Simulation summary

Compound	Symmetry	Case	Method	Result
Cs2SeBr6	Fm-3m	uniaxial strain ε = +1.2% along [111]	DFT (PBEsol)	energy relative to the unstrained cell 0.247 meV/atom; uniaxial stress, positive in tension 0.226 GPa
KBe2BO3F2	R32	uniaxial strain ε = -1.6% along [11-20]	mBJ	mean electron mass 0.68 electron masses
MoSi7C8	R3m	pressurized to 4 GPa	PET-OMAD-S (machine-learned potential)	volume 10.4 Å³ per atom
Li4Cl3Br	R-3m	at 8 GPa	DFT (PBE)	change in volume -16.50 %